First-principles data

tetragonal CoFeHfB2 [I-4m2] by r²SCAN → mean Bader charge (Hf) 1.83 e, mean Bader charge (Fe) 0.23 e, mean Bader charge (Co) -0.20 e, mean Bader charge (B) -0.93 e
orthorhombic SnZnAg6 [Amm2] by r²SCAN → absorption of a small sphere in water (400 to 700 nm) 17 μm²/μm³, absorption of a small sphere in water (700 to 1350 nm) 2.4 μm²/μm³
Rb3BeCl5 [I4/mcm] by r2SCAN+rVV10 → nearest neighbours (Be–Cl) 2.03 Å, nearest neighbours (Rb–Cl) 3.24 Å
Ca2Ir2GaSn3 [Cm] by r²SCAN → elastic constant (C44) 75.2 GPa, elastic constant (C55) 44.2 GPa, elastic constant (C66) 35.8 GPa, elastic constant (C15) -2.7 GPa, elastic constant (C25) 0.4 GPa, elastic constant (C35) -1.7 GPa